DFT results

crystal, space group, functional, resistivity times mean free path along worst axis [×10⁻¹⁶ Ω m²]
orthorhombic Mg₃Zr₂Ga₃, #47, r2SCAN, 25.6